DFT results

LAK on r2SCAN geometries predicts that an O atom (neighbours Ga at 1.86 Å (which has 5 O), Zn at 1.90 Å (4 O), Zn at 1.92 Å (3 O); 5.41 Å from the defect) at an O vacancy holding one H (charge 0; as H on metal; the missing O was bonded to 2 Ga and 1 Zn; nearest metals Zn at 1.8 Å, Ga at 1.8 Å, Ga at 2.4 Å, Ga at 3.0 Å and Ga at 3.3 Å) in amorphous GaZnO_x (Ga/Zn = 2/1) (remark: not checked against measurements; a learned potential made the glass; this form is never the stable one in HSE06) has a ¹⁷O a_iso of -66.3 MHz, a principal value of A(¹⁷O) with the smallest magnitude of -57.1 MHz, an intermediate-magnitude principal value of the ¹⁷O hyperfine tensor of -57.5 MHz and a ¹⁷O HFC tensor principal value of greatest magnitude of -84.2 MHz.
r2SCAN predicts that an O atom (neighbours Ga at 1.87 Å (which has 4 O), Zn at 2.07 Å (4 O), In at 2.15 Å (5 O), In at 2.29 Å (5 O); 4.48 Å from the defect) at an O vacancy holding one H (charge 0; as H on metal; the missing O was bonded to 2 In and 1 Zn; nearest metals In at 1.8 Å, In at 2.0 Å, In at 2.6 Å, Ga at 3.2 Å and Ga at 3.3 Å) in amorphous InGaZnO4 (cooled at 270 K/ps) (remark: not checked against measurements; a learned potential made the glass; this form is never the stable one in HSE06) has a ¹⁷O a_iso of -41.5 MHz, a principal value of A(¹⁷O) with the smallest magnitude of -31.1 MHz, an intermediate-magnitude principal value of the ¹⁷O hyperfine tensor of -31.2 MHz and a ¹⁷O HFC tensor principal value of greatest magnitude of -62.1 MHz.
LAK on r2SCAN geometries gives an O atom (neighbours Ga at 1.83 Å (which has 2 O), Ga at 1.86 Å (4 O), Ga at 1.93 Å (5 O); 2.95 Å from the defect) at an O vacancy holding one H (charge 0; as H on metal; the missing O was bonded to 2 Ga and 1 Zn; nearest metals Ga at 1.6 Å, Ga at 1.9 Å, Zn at 2.5 Å, Zn at 3.0 Å and Zn at 3.3 Å) in amorphous GaZnO_x (Ga/Zn = 1/1) (remark: not checked against measurements; a learned potential made the glass; this form is never the stable one in HSE06) a ¹⁷O a_iso of -44.7 MHz, a principal value of A(¹⁷O) with the smallest magnitude of -31.4 MHz, an intermediate-magnitude principal value of the ¹⁷O hyperfine tensor of -32.2 MHz and a ¹⁷O HFC tensor principal value of greatest magnitude of -70.4 MHz.
HSE06 on r2SCAN geometries predicts that an O atom (neighbours Ga at 1.84 Å (which has 4 O), Ga at 1.87 Å (5 O), Ga at 1.94 Å (3 O); 2.93 Å from the defect) at an O vacancy (charge +1; the missing O was bonded to 3 Ga; nearest metals Ga at 1.6 Å, Ga at 2.0 Å, Ga at 2.1 Å, Zn at 3.1 Å and Ga at 3.1 Å) in amorphous GaZnO_x (Ga/Zn = 5/1) (remark: not checked against measurements; a learned potential made the glass; this form is never the stable one in HSE06) has a ¹⁷O a_iso of -83.0 MHz, a principal value of A(¹⁷O) with the smallest magnitude of -74.0 MHz, an intermediate-magnitude principal value of the ¹⁷O hyperfine tensor of -75.0 MHz and a ¹⁷O HFC tensor principal value of greatest magnitude of -100 MHz.
LAK on r2SCAN geometries gives an O atom (neighbours In at 2.12 Å (which has 5 O), In at 2.13 Å (5 O), In at 2.23 Å (6 O), In at 2.62 Å (6 O); 3.22 Å from the defect) at an O vacancy (charge +1; the missing O was bonded to 4 In; nearest metals In at 2.2 Å, In at 2.2 Å, In at 2.3 Å, In at 2.7 Å and In at 3.8 Å) in a-InGaZnO (In:Ga:Zn = 4:1:1) (remark: not checked against measurements; a learned potential made the glass; it may ionize in a larger cell; this form is never the stable one in HSE06) a ¹⁷O a_iso of -51.5 MHz, a principal value of A(¹⁷O) with the smallest magnitude of -44.3 MHz, an intermediate-magnitude principal value of the ¹⁷O hyperfine tensor of -44.5 MHz and a ¹⁷O HFC tensor principal value of greatest magnitude of -65.6 MHz.
HSE06 on r2SCAN geometries gives an O atom (neighbours Zn at 2.00 Å (which has 4 O), In at 2.19 Å (6 O), In at 2.23 Å (4 O), In at 2.25 Å (6 O); 3.45 Å from the defect) at an O vacancy (charge +1; the missing O was bonded to 1 In, 1 Ga and 1 Zn; nearest metals In at 1.9 Å, Zn at 2.3 Å, Ga at 2.6 Å, In at 3.0 Å and In at 3.2 Å) in a-InGaZnO (In:Ga:Zn = 2:3:1) (remark: not checked against measurements; a learned potential made the glass; this form is never the stable one in HSE06) a ¹⁷O a_iso of -56.1 MHz, a principal value of A(¹⁷O) with the smallest magnitude of -47.9 MHz, an intermediate-magnitude principal value of the ¹⁷O hyperfine tensor of -48.0 MHz and a ¹⁷O HFC tensor principal value of greatest magnitude of -72.3 MHz.
r2SCAN gives an O atom (neighbours Ga at 1.84 Å (which has 3 O), Zn at 2.07 Å (5 O), In at 2.21 Å (5 O), In at 2.56 Å (5 O); 2.49 Å from the defect) at an O vacancy holding one H (charge 0; as H on metal; the missing O was bonded to 3 In and 1 Ga; nearest metals In at 2.2 Å, Ga at 2.5 Å, In at 2.7 Å, In at 2.9 Å and Zn at 3.4 Å) in a-InGaZnO (In:Ga:Zn = 5:1:6) (remark: not checked against measurements; a learned potential made the glass; it may ionize in a larger cell; this form is never the stable one in HSE06) a ¹⁷O a_iso of -44.2 MHz, a principal value of A(¹⁷O) with the smallest magnitude of -33.2 MHz, an intermediate-magnitude principal value of the ¹⁷O hyperfine tensor of -33.3 MHz and a ¹⁷O HFC tensor principal value of greatest magnitude of -66.1 MHz.
LAK on r2SCAN geometries gives an O atom (neighbours Ga at 1.86 Å (which has 3 O), Ga at 1.87 Å (4 O), Zn at 1.95 Å (5 O); 3.17 Å from the defect) at an O vacancy (charge +1; the missing O was bonded to 1 In, 1 Ga and 1 Zn; nearest metals Ga at 2.1 Å, In at 2.1 Å, Zn at 2.5 Å, Zn at 3.2 Å and Ga at 3.4 Å) in a-InGaZnO (In:Ga:Zn = 1:3:6) (remark: not checked against measurements; a learned potential made the glass; this form is never the stable one in HSE06) a ¹⁷O a_iso of -57.7 MHz, a principal value of A(¹⁷O) with the smallest magnitude of -50.9 MHz, an intermediate-magnitude principal value of the ¹⁷O hyperfine tensor of -51.0 MHz and a ¹⁷O HFC tensor principal value of greatest magnitude of -71.1 MHz.
r2SCAN predicts that an O atom (neighbours Zn at 2.07 Å (which has 4 O), In at 2.16 Å (4 O), In at 2.21 Å (6 O), In at 2.24 Å (6 O); 3.97 Å from the defect) at an O vacancy holding one H (charge 0; as H on metal; the missing O was bonded to 3 In and 1 Zn; nearest metals In at 1.8 Å, Zn at 2.1 Å, In at 2.2 Å, In at 2.4 Å and Ga at 3.3 Å) in amorphous In-Ga-Zn oxide (In:Ga:Zn = 2:1:1) (remark: not checked against measurements; a learned potential made the glass; it may ionize in a larger cell; this form is never the stable one in HSE06) has a ¹⁷O a_iso of -31.5 MHz, a principal value of A(¹⁷O) with the smallest magnitude of -24.8 MHz, an intermediate-magnitude principal value of the ¹⁷O hyperfine tensor of -24.8 MHz and a ¹⁷O HFC tensor principal value of greatest magnitude of -44.8 MHz.
LAK on r2SCAN geometries predicts that an O atom (neighbours Zn at 1.97 Å (which has 4 O), Zn at 2.02 Å (4 O), Zn at 2.03 Å (4 O), In at 2.10 Å (4 O); 3.08 Å from the defect) at an O vacancy (charge +1; the missing O was bonded to 1 In and 3 Zn; nearest metals Zn at 1.7 Å, In at 1.8 Å, Zn at 2.2 Å, Zn at 2.7 Å and In at 3.2 Å) in amorphous In-Zn oxide (In:Zn = 1:2) (remark: not checked against measurements; a learned potential made the glass; it may ionize in a larger cell; this form is never the stable one in HSE06) has a ¹⁷O a_iso of -68.0 MHz, a principal value of A(¹⁷O) with the smallest magnitude of -54.0 MHz, an intermediate-magnitude principal value of the ¹⁷O hyperfine tensor of -54.0 MHz and a ¹⁷O HFC tensor principal value of greatest magnitude of -96.0 MHz.
HSE06 on r2SCAN geometries gives an O atom (neighbours Ga at 1.84 Å (which has 4 O), Ga at 1.88 Å (4 O), Zn at 2.02 Å (5 O); H at 2.22 Å; 2.22 Å from the defect) at interstitial H (charge 0; as H on metal; nearest metals Zn at 1.7 Å, Zn at 2.3 Å, Ga at 2.9 Å, Ga at 3.2 Å and Ga at 3.3 Å) in a-InGaZnO (In:Ga:Zn = 3:2:1) (remark: a learned potential made the glass; the structure isn't a minimum in HSE06; this form is never the stable one in HSE06) a ¹⁷O a_iso of -41.6 MHz, a principal value of A(¹⁷O) with the smallest magnitude of -23.9 MHz, an intermediate-magnitude principal value of the ¹⁷O hyperfine tensor of -24.3 MHz and a ¹⁷O HFC tensor principal value of greatest magnitude of -76.6 MHz.
r2SCAN gives an O atom (neighbours Ga at 1.81 Å (which has 3 O), Ga at 1.83 Å (4 O), In at 2.18 Å (6 O); 3.02 Å from the defect) at an O vacancy (charge +1; the missing O was bonded to 1 Ga and 3 Zn; nearest metals Ga at 1.8 Å, Zn at 1.9 Å, Zn at 2.4 Å, Zn at 2.4 Å and Zn at 3.3 Å) in a-InGaZnO (In:Ga:Zn = 2:1:3) (remark: not checked against measurements; a learned potential made the glass; it may ionize in a larger cell; this form is never the stable one in HSE06) a ¹⁷O a_iso of -19.8 MHz, a principal value of A(¹⁷O) with the smallest magnitude of -9.9 MHz, an intermediate-magnitude principal value of the ¹⁷O hyperfine tensor of -10.2 MHz and a ¹⁷O HFC tensor principal value of greatest magnitude of -39.4 MHz.
HSE06 on r2SCAN geometries predicts that an O atom (neighbours In at 2.13 Å (which has 6 O), In at 2.13 Å (4 O), In at 2.14 Å (6 O), In at 2.31 Å (6 O); 3.58 Å from the defect) at an O vacancy (charge +1; the missing O was bonded to 4 In; nearest metals In at 2.0 Å, In at 2.3 Å, In at 2.4 Å, In at 2.8 Å and Zn at 3.7 Å) in amorphous In-Zn oxide (In:Zn = 2:1) (remark: not checked against measurements; a learned potential made the glass; the structure isn't a minimum in HSE06; it may ionize in a larger cell; this form is never the stable one in HSE06) has a ¹⁷O a_iso of -44.0 MHz, a principal value of A(¹⁷O) with the smallest magnitude of -37.4 MHz, an intermediate-magnitude principal value of the ¹⁷O hyperfine tensor of -37.6 MHz and a ¹⁷O HFC tensor principal value of greatest magnitude of -57.0 MHz.
HSE06 on r2SCAN geometries gives an O atom (neighbours Zn at 2.02 Å (which has 5 O), In at 2.13 Å (5 O), In at 2.17 Å (6 O), In at 2.18 Å (6 O); 2.68 Å from the defect) at interstitial H (charge 0; as H on metal; nearest metals In at 2.0 Å, In at 2.1 Å, Zn at 3.1 Å, In at 3.2 Å and In at 3.5 Å) in amorphous InZnO_x (In/Zn = 5/1) (remark: a learned potential made the glass; the structure isn't a minimum in HSE06; this form is never the stable one in HSE06) a ¹⁷O a_iso of -9.5 MHz, a principal value of A(¹⁷O) with the smallest magnitude of 0.2 MHz, an intermediate-magnitude principal value of the ¹⁷O hyperfine tensor of 0.3 MHz and a ¹⁷O HFC tensor principal value of greatest magnitude of -29.0 MHz.
r2SCAN predicts that an O atom (neighbours Zn at 1.85 Å (which has 3 O), Zn at 1.89 Å (4 O), Zn at 1.89 Å (4 O); 3.14 Å from the defect) at interstitial H (charge 0; as H on metal; nearest metals Zn at 1.7 Å, Zn at 1.8 Å, Zn at 3.1 Å, Zn at 3.3 Å and Ga at 3.3 Å) in amorphous GaZnO_x (Ga/Zn = 1/5) (remark: a learned potential made the glass; the structure isn't a minimum in HSE06; this form is never the stable one in HSE06) has a ¹⁷O a_iso of -11.4 MHz, a principal value of A(¹⁷O) with the smallest magnitude of 1.4 MHz, an intermediate-magnitude principal value of the ¹⁷O hyperfine tensor of 1.8 MHz and a ¹⁷O HFC tensor principal value of greatest magnitude of -37.4 MHz.
LAK on r2SCAN geometries predicts that an O atom (neighbours Ga at 1.81 Å (which has 3 O), In at 2.09 Å (6 O), In at 2.09 Å (5 O); 2.91 Å from the defect) at an O vacancy (charge +1; the missing O was bonded to 1 In, 1 Ga and 1 Zn; nearest metals Ga at 1.9 Å, In at 2.1 Å, Zn at 2.1 Å, Zn at 3.4 Å and Ga at 3.5 Å) in a-InGaZnO (In:Ga:Zn = 1:2:1) (remark: not checked against measurements; a learned potential made the glass; this form is never the stable one in HSE06) has a ¹⁷O a_iso of -30.8 MHz, a principal value of A(¹⁷O) with the smallest magnitude of -22.8 MHz, an intermediate-magnitude principal value of the ¹⁷O hyperfine tensor of -23.1 MHz and a ¹⁷O HFC tensor principal value of greatest magnitude of -46.5 MHz.
HSE06 on r2SCAN geometries predicts that an O atom (neighbours Ga at 1.80 Å (which has 5 O), Zn at 1.94 Å (4 O), Zn at 1.95 Å (4 O); H at 2.22 Å; 2.22 Å from the defect) at interstitial H (charge 0; as H on metal; nearest metals Zn at 2.0 Å, Zn at 2.1 Å, Ga at 2.8 Å, Zn at 2.9 Å and Ga at 3.0 Å) in a-InGaZnO (In:Ga:Zn = 2:2:1) (remark: a learned potential made the glass; this form is never the stable one in HSE06) has a ¹⁷O a_iso of -38.0 MHz, a principal value of A(¹⁷O) with the smallest magnitude of -19.4 MHz, an intermediate-magnitude principal value of the ¹⁷O hyperfine tensor of -19.8 MHz and a ¹⁷O HFC tensor principal value of greatest magnitude of -74.9 MHz.
LAK on r2SCAN geometries predicts that an O atom (neighbours Ga at 1.86 Å (which has 5 O), Ga at 1.89 Å (4 O), Zn at 2.02 Å (4 O); 2.46 Å from the defect) at interstitial H (charge 0; as H on metal; nearest metals Zn at 1.8 Å, Ga at 2.4 Å, Ga at 2.6 Å, Ga at 3.1 Å and Ga at 3.3 Å) in a-InGaZnO (In:Ga:Zn = 1:3:2) (remark: a learned potential made the glass; this form is never the stable one in HSE06) has a ¹⁷O a_iso of -31.5 MHz, a principal value of A(¹⁷O) with the smallest magnitude of -22.4 MHz, an intermediate-magnitude principal value of the ¹⁷O hyperfine tensor of -22.5 MHz and a ¹⁷O HFC tensor principal value of greatest magnitude of -49.5 MHz.
r2SCAN predicts that an O atom (neighbours Zn at 1.89 Å (which has 4 O), Zn at 1.96 Å (4 O), In at 2.19 Å (6 O), In at 2.39 Å (6 O); 2.31 Å from the defect) with the most spin in its sphere at interstitial H (charge 0; as H on metal; nearest metals Zn at 1.8 Å, In at 2.0 Å, Zn at 3.1 Å, In at 3.1 Å and Zn at 3.1 Å) in amorphous In-Ga-Zn oxide (In:Ga:Zn = 4:2:3) (remark: a learned potential made the glass; the structure isn't a minimum in HSE06; this form is never the stable one in HSE06) has a ¹⁷O a_iso of -35.0 MHz, a principal value of A(¹⁷O) with the smallest magnitude of 3.0 MHz, an intermediate-magnitude principal value of the ¹⁷O hyperfine tensor of 4.0 MHz and a ¹⁷O HFC tensor principal value of greatest magnitude of -113 MHz.
HSE06 on r2SCAN geometries predicts that an O atom (neighbours Ga at 1.84 Å (which has 4 O), Zn at 1.93 Å (4 O), In at 2.14 Å (5 O); H at 2.13 Å; 2.13 Å from the defect) at an O vacancy holding two H (charge +1; as two H on metals; the missing O was bonded to 2 In and 2 Zn; nearest metals Zn at 2.0 Å, In at 2.0 Å, Zn at 2.2 Å, In at 2.9 Å and Ga at 3.0 Å) in a-InGaZnO (In:Ga:Zn = 1:1:4) (remark: a learned potential made the glass; the structure isn't a minimum in HSE06; this form is never the stable one in HSE06) has a ¹⁷O a_iso of -39.3 MHz, a principal value of A(¹⁷O) with the smallest magnitude of -18.5 MHz, an intermediate-magnitude principal value of the ¹⁷O hyperfine tensor of -18.7 MHz and a ¹⁷O HFC tensor principal value of greatest magnitude of -80.6 MHz.
LAK on r2SCAN geometries gives an O atom (neighbours Ga at 2.01 Å (which has 5 O), In at 2.09 Å (3 O), In at 2.23 Å (6 O), In at 2.49 Å (6 O); 3.33 Å from the defect) at an O vacancy holding one H (charge 0; as H on metal; the missing O was bonded to 2 In and 1 Ga; nearest metals Ga at 1.6 Å, In at 1.8 Å, In at 3.2 Å, Ga at 3.2 Å and Zn at 3.5 Å) in a-InGaZnO (In:Ga:Zn = 2:1:2) (remark: not checked against measurements; a learned potential made the glass; this form is never the stable one in HSE06) a ¹⁷O a_iso of -35.1 MHz, a principal value of A(¹⁷O) with the smallest magnitude of -25.6 MHz, an intermediate-magnitude principal value of the ¹⁷O hyperfine tensor of -25.8 MHz and a ¹⁷O HFC tensor principal value of greatest magnitude of -53.8 MHz.
r2SCAN gives an O atom (neighbours Zn at 2.01 Å (which has 4 O), Zn at 2.04 Å (4 O), In at 2.12 Å (5 O), In at 2.26 Å (6 O); H at 2.17 Å; 2.17 Å from the defect) at interstitial H (charge 0; as H on metal; nearest metals Zn at 1.8 Å, In at 2.3 Å, In at 2.8 Å, Zn at 3.0 Å and Ga at 3.1 Å) in a-InGaZnO (In:Ga:Zn = 3:1:2) (remark: a learned potential made the glass; the structure isn't a minimum in HSE06; this form is never the stable one in HSE06) a ¹⁷O a_iso of -58.0 MHz, a principal value of A(¹⁷O) with the smallest magnitude of -29.0 MHz, an intermediate-magnitude principal value of the ¹⁷O hyperfine tensor of -30.0 MHz and a ¹⁷O HFC tensor principal value of greatest magnitude of -114 MHz.
HSE06 on r2SCAN geometries predicts that an O atom (neighbours Zn at 1.92 Å (which has 4 O), Zn at 1.95 Å (4 O), Zn at 1.97 Å (3 O), In at 2.28 Å (6 O); 3.37 Å from the defect) at an O vacancy (charge +1; the missing O was bonded to 1 In and 2 Zn; nearest metals Zn at 1.7 Å, Zn at 2.0 Å, In at 2.4 Å, In at 3.4 Å and Zn at 3.6 Å) in amorphous InZnO_x (In/Zn = 1/1) (remark: not checked against measurements; a learned potential made the glass; the structure isn't a minimum in HSE06; it may ionize in a larger cell; this form is never the stable one in HSE06) has a ¹⁷O a_iso of -41.2 MHz, a principal value of A(¹⁷O) with the smallest magnitude of -32.0 MHz, an intermediate-magnitude principal value of the ¹⁷O hyperfine tensor of -32.2 MHz and a ¹⁷O HFC tensor principal value of greatest magnitude of -59.4 MHz.
LAK on r2SCAN geometries gives an O atom (neighbours Ga at 1.81 Å (which has 3 O), In at 2.07 Å (5 O), In at 2.16 Å (5 O); 2.71 Å from the defect) at an O vacancy (charge +1; the missing O was bonded to 1 In and 2 Ga; nearest metals Ga at 1.8 Å, In at 2.3 Å, Ga at 3.0 Å, Zn at 3.1 Å and Ga at 3.4 Å) in amorphous In-Ga-Zn oxide (In:Ga:Zn = 1:1:2) (remark: not checked against measurements; a learned potential made the glass; it may ionize in a larger cell; this form is never the stable one in HSE06) a ¹⁷O a_iso of -102 MHz, a principal value of A(¹⁷O) with the smallest magnitude of -90.0 MHz, an intermediate-magnitude principal value of the ¹⁷O hyperfine tensor of -90.0 MHz and a ¹⁷O HFC tensor principal value of greatest magnitude of -125 MHz.